DFT results

r²SCAN ΔSCF on HSE06 geometries gives an O atom (bonded to 1 H at 0.97 Å and 3 In at 2.11 to 2.35 Å; bonded to the added H; 2.3 Å into the amorphous In2O3 from the interface) at an O vacancy with added NH (charge +5; spin moment 1 μB; 1.3 Å into the amorphous In2O3 from the interface) in a stack of a-HfO2/a-In2O3 stack (remark: atoms' shifts narrowly missed their lab check; one small model of the interface; the mean of any spin-split line; includes a wider rearrangement of the stack; atoms move off their sites; the passivant doesn't stay bonded at the defect) an O 1s XPS peak shift toward higher binding energy from the average position inside the amorphous In2O3 before the defect is introduced of 2.44 eV. RPBE ΔSCF on r²SCAN+rVV10 geometries gives a surface Ti atom (bonded to 5 N, and to O of the adsorbate; 0.1 Å below the adsorbate-free surface's top heavy atom; one of 3 alike) beside intact adsorbed Si(nPr)(OMe)3 on clean (100) surface of TiN (coverage = 0.56/nm2) (remark: its lab check passed, but had no case like this; its calibration, in a metal, may not carry over) a Ti 2p3/2 core-level binding energy (CLBE, Fermi-level reference, aligned to one measured peak) of 454.89 eV. DD-PBE0 on HSE06 geometries predicts that N on O's site next to Zn on Sn's site in rutile SnO2 (P42/mnm) (charge 0, spin 1/2, about C1 symmetry, nucleus: O with 1 N at 1.34 Å, 1 Zn at 2.15 Å and 1 Sn at 2.27 Å, part of the defect, 1.34 Å from the atom with the most spin) (remark: the sign means little, as η is near 1) has a ¹⁷O quadrupole coupling constant of -12.0 MHz. PBEsol on HSE06 geometries gives Co on a lattice site in C (Fd-3m) (charge -2, spin 3/2, about Td symmetry, nucleus: Co with 4 C at 1.78 Å, part of the defect and with the most spin) (remark: transition-metal guests' couplings missed their lab check; the orbital term is left out, and may be large) a one-third of the trace of the ⁵⁹Co hyperfine tensor of -29.1 MHz and a ⁵⁹Co dipolar hyperfine term A_dip (A∥ = A_iso + 2A_dip) of 0.00 MHz. HSE06 ΔSCF on r²SCAN+rVV10 geometries gives a C atom (in C2H5; bonded to 2 H and C, and to Zn of the surface) of reacted AlEt3 (split into C4H10Al (on O) and C2H5 (on Zn)) on hydroxylated wurtzite ZnO(0001), with 5.6 bridging OH per nm² (coverage 0.92 per nm²) (remark: its lab check passed, but had no case like this; the slab has an unscreened polarization field; the slab's own field lowers the top's lines by roughly 0.2 eV against the substrate's; other products may be lower) a C 1s BE (vs. E_vac of the adsorbate-free surface, one-point calibration to experiment) of 286.43 eV. ωB97M-V//ωB97X-D3(BJ) gives the gas-phase oxidative addition Cu(hfac) + CH3CH2I → Cu(C2H5)(hfac)I (hfac: hexafluoroacetylacetonate) an Eckart tunnelling correction κ for the highest-energy TS at 100 °C of 1, an Eckart tunnelling correction κ for the highest-energy TS at 200 °C of 1, an Eckart tunnelling correction κ for the highest-energy TS at 300 °C of 1 and an Eckart tunnelling correction κ for the highest-energy TS at 400 °C of 1. r²SCAN + one-dimensional multiphonon theory with HSE06 coupling gives a complex of a B substitutional on Si and a Ge substitutional on Si in α-quartz SiO2 (P3221) (μ_tot(q = 0) = 1 μB, μ_tot(q = -1) = 0 μB) (remark: from an extrapolated curve; other routes probably dominate; near or past the s-wave limit, so it only shows fast capture; such values missed their lab check badly, and real capture can be far faster) a hole capture cross section by direct multiphonon emission at 300 K for the defect in charge state -1 of 1.4e-13 cm². HSE06-D3(BJ) on r²SCAN+rVV10 geometries gives the AcBbA BcCaB → AcBbA CaAbC slide of an α-In2Se3-type In2S3 bilayer, upper layer fourfold side down, lower fourfold side up (strain: -4% biaxial, stacking order: bottom → top, anions: uppercase) (remark: not checked against measurements; a layer's own planes slip at some shifts, so it may keep its form only by symmetry) an electrostatic potential step change (top − bottom, in vacuum) of -6.9 mV and a switchable P_2D (half the absolute change in vertical dipole per area) of 0.030 pC/m. HSE06-D3(BJ)//r²SCAN+rVV10 gives a neutral Sb atom on Ge's site in clean Ge(001)-2×1 with −3.0% in-plane biaxial strain (1.20 nm² simulation cell) (remark: r2SCAN+rVV10 missed its lab check; includes a rearrangement of the surface; the reference has a trapped carrier, so it depends on that one's depth) a ΔE_seg (L9 → L1, surface layer), <0 favourable of -1.51 eV. HSE06 on r²SCAN geometries gives an O atom (bonded to 4 In; 3.24 Å from the defect) at an O vacancy holding one H (charge -1; as H on metal; the missing O was bonded to 4 In; nearest metals In at 2.0 Å, In at 2.3 Å, In at 2.3 Å, In at 2.3 Å and In at 3.6 Å) in a-In-Ga-O (cation ratio In:Ga = 3:1) (remark: such values missed their lab check; a learned potential made the glass; it may ionize in a larger cell; metals trap two of the electrons, and in HSE06 such forms are almost never as stable as charge +1) a ¹⁷O quadrupolar coupling constant C_Q of -2.36 MHz. r²SCAN gives an O atom (bonded to 2 In and 2 Zn; 2.58 Å from the defect) at an O vacancy with one H 2.6 Å away (charge -1; as H on metal; the missing O was bonded to 1 In, 1 Ga and 2 Zn; the metals nearest to the vacant site are Ga at 1.6 Å, In at 1.7 Å, Zn at 2.2 Å, Zn at 2.3 Å and Zn at 3.6 Å) in amorphous In-Ga-Zn oxide (In:Ga:Zn = 2:1:1) (remark: not checked against measurements; a learned potential made the glass; metals trap two of the electrons, and in HSE06 such forms are almost never as stable as charge +1; without the cell's charged background, about 0.2 eV higher per unit of positive charge; with the core hole its sign may differ) an O 1s XPS binding energy shift (initial-state approximation) referenced to the mean of all O sites in the defect-free film of -0.15 eV and an O 1s binding energy shift without final-state effects, relative to the same atom in the absence of the defect of -0.23 eV. r²SCAN ΔSCF on HSE06 geometries gives an O atom (bonded to 3 Zr at 2.06 to 2.11 Å; 3.5 Å from the defect's centre; 4.9 Å into the amorphous ZrO2 from the interface) at interstitial H (charge +1; 5.1 Å into the amorphous ZrO2 from the interface) in a stack of amorphous ZrO2 on amorphous Al2O3 (remark: atoms' shifts narrowly missed their lab check; one small model of the interface; includes a wider rearrangement of the stack) an O 1s XPS peak shift toward higher binding energy from the average position inside the amorphous ZrO2 before the defect is introduced of 0.13 eV.